Computed values

According to DFT-PBEsol, the (100) facet of Si2TaZr2 (P4/mbm, #127) (13.7-Å-thick slab) has a calculated electronic band gap of 0.0 eV. According to DFT-PBEsol, AuBaBiPtSb (P21/m, #11) has a lowest zone-centre optic mode frequency (negative when imaginary) of 33.35 cm⁻¹. At the DFT-r2SCAN level, the Zn_{Ga} defect in Ga2In6Sr (P4/mmm, #123) (substituted fraction x = 1/8) shows an electronic DOS in a window of about ±0.4 eV centered on the Fermi energy of 0.413 states/eV per atom. At the PET-MAD-S 1.6 (machine-learned potential) level, the Si_{Ga} defect (next to 8 Ga and 4 Nb) in Ga6NbTi (P4/mmm, #123) (substituted fraction x = 1/24) shows a substitution energy of 0.0 eV. According to DFT-r2SCAN, the (10-10) facet of CsKNa2Te2 (P-3m1, #164) (13.9-Å-thick slab) has a valence band maximum below the vacuum level of 4.1 eV. According to DFT-PBEsol, the H_{O} defect (site 1 of 2) in AsMnO6Sr2 (I4/m, #87) (substituted fraction x = 1/24) has a lattice parameter a of 5.406 Å, a c of 7.762 Å, a ⟨d_NN⟩ (dopant site, 2-fold coordination) of 1.955 Å and a ΔV_atom/V_atom of 1.096 %. At the PBEsol+D3(BJ)-ATM level, the neutral V_{Nb} defect (next to 6 N) in CNNb2 (P-6m2, #187) (periodic cell with 32 atoms) shows an electronic DOS in a window of about ±0.4 eV centered on the Fermi energy of 0.397 states/eV per atom. At the MS0 level, the neutral V_{Zr} defect in Hf2N4ScZr (P2/m, #10) (periodic cell with 32 atoms) shows an electronic DOS in a window of about ±0.4 eV centered on the Fermi energy of 0.224 states/eV per atom. According to r2SCAN+D3(BJ), the neutral Vac_{O} defect (site 5 of 6) in Bi4O11V2 (P-1, #2) (periodic cell with 34 atoms) (remark: doubtful) has a calculated maximum bandgap in the neighbourhood of the Fermi energy of 1.612 eV. At the DFT-HSE06 level, the Te_{S} defect in tetragonal yttrium fluorosulfide (substituted fraction x = 1/8) shows a lattice parameter a of 3.805 Å, a c of 6.936 Å, a ⟨d_NN⟩ (dopant site, 13-fold coordination) of 3.151 Å and a ΔV_atom/V_atom of 3.710 %. At the PBEsol+DMFT level, the Se_{O} defect (site 2 of 3) in Fe4O11Sr4 (Cmmm, #65) (substituted fraction x = 1/22) (remark: not the ground state) shows a largest persistent d-electron local moment in the paramagnet of 4.499 Bohr magnetons and a maximum equal-time d-shell moment of 4.552 Bohr magnetons. At the HISS+SOC level, the (010) facet of Ga4P3Sb (Cm, #8) (4.0-Å-thick slab) (remark: doubtful: it includes the strain energy of another functional's geometry) shows a γ_surf of 0.6 J/m².